Calculated properties

Q: What does HSE06 on r²SCAN geometries give for Ga-substituted 4H-SiC (P63mc, 2.78% of C atoms replaced, dopant density 1.3×10²¹ cm⁻³) (uncharged dopants in a regular array, each on a hexagonal site next to 4 silicon atoms, r2SCAN lattice as before doping, 3m symmetry at the dopant, SOC ignored) (remark: not checked against measurements; another form is close in energy, and other methods may prefer it; the valence band edge is ill-defined)?
A: The energy of the lowest majority-spin VBM-derived level relative to the undoped VBM is -0.199 eV, the spectral weight (SW) of the lowest-energy majority-spin level arising from VBM splitting is 75 %, the doping-induced energy shift of the second-lowest VBM sublevel, majority spin is 1.290 eV and the 2nd-lowest E_v sublevel spectral weight (majority spin) is 19 %.

Task: estimate the LAK on r²SCAN geometries result for ZnO (space group P6_3mc) doped with 5.9×10²⁰ cm⁻³ of Se replacing 1.39% of the O atoms (periodic charge-neutral doping, pristine r2SCAN lattice constants, SOC not included) (remark: not checked against measurements).
Answer: doping-induced shift of the lowest sublevel of the split valence band edge -0.092 eV, spectral weight of the lowest VBM-derived level 24 %, ΔE on doping of the 2nd-lowest split VBM level 0.088 eV and spectral weight w of the second-lowest-lying state split from the VB edge 67 %